Simulation summary

Formula & Space group & Case & observed & Theory & Result \\
\hline
UO$_{2}$Cl$_{2}$ & Pnma, No. 62 & - & - & DFT-HSE06 & calculated E$_{g}$^dir 3.45 eV; bandgap calculated with spin–orbit coupling (SOC) 3.11 eV \\
AlHf4N3 & P63/mmc & - & - & DFT-r2SCAN & K$_{0}$ 205 GPa \\
Bi8Ge3O18 & P1 & - & - & DFT-r2SCAN & magnetization M 0.00 μB/atom \\
InZr$_{7}$Hf$_{2}$C$_{8}$Sb & R3m, No. 160 & - & - & DFT-r2SCAN & heat of formation -0.94 eV atom⁻¹ \\
Sr$_{2}$LiAsSe & P6$_{3}$/mmc, No. 194 & - & - & r2SCAN+rVV10 & density ρ 4.25 g cm⁻³; ΔE vs. competing phases 3 meV/atom; atomisation energy per atom 3.94 eV atom⁻¹ \\
MoSc$_{3}$O$_{6}$ & Ia$\bar{3}$, No. 206 & - & - & r2SCAN+U & calculated E$_{g}$^dir 2.90 eV; bandgap calculated with spin–orbit coupling (SOC) 2.88 eV \\
Al$_{3}$GaTe$_{5}$ & R32, No. 155 & - & - & DFT-HSE06 & calculated E$_{g}$^dir 1.69 eV; bandgap calculated with spin–orbit coupling (SOC) 1.58 eV \\
SnYNa & P6$_{3}$/mmc, No. 194 & - & - & DFT-r2SCAN & volume per atom 26.9 A^3/atom \\
ZnB2O4 & I-42d & - & ZnB2O4 (phase not stated): density 4.2 g/cm³ (single crystal) & DFT-r2SCAN & density ρ 3.93 g cm⁻³; atomisation energy per atom 5.91 eV atom⁻¹ \\
Ca7Bi2TeI6 & P-31m & interstitial H & - & r2SCAN, against HSE06's band edges & depth of the donor charge transition level from the CBM 1.27 eV; acceptor CTL w.r.t. VBM 0.79 eV; deepest defect transition level, from the nearer of the VBM and CBM 0.79 eV; formation energy of H_i⁺ at the VBM 0.73 eV \\
In$_{2}$C$_{3}$N$_{6}$ & P6$_{3}$/mcm, No. 193 & - & - & DFT-r2SCAN & K$_{0}$ 47 GPa \\
CdLa$_{2}$As$_{2}$P$_{2}$ & P$\bar{1}$, No. 2 & - & - & DFT-r2SCAN & volume per atom 25.4 A^3/atom \\
Ti$_{4}$HfN$_{5}$(01$\bar{1}$2) slab & R$\bar{3}$m, No. 166 & - & - & DFT-r2SCAN & work function 3.01 eV \\
AgNiO2 & Pnma & - & - & DFT-r2SCAN & calculated band-gap energy 0.34 eV \\
Sc4Ir5Ga & P4/mmm & - & - & DFT-r2SCAN & magnetization M 0.00 μB/atom \\
TaRhO$_{4}$ & I4$_{1}$md, No. 109 & - & - & DFT-HSE06 & calculated band-gap energy 2.74 eV \\